Computed values

ordered Mg0.5Hg0.5Te0.25Se0.75 (space group C2, no. 5) by HSEsol => ΔH_f -0.79 eV atom⁻¹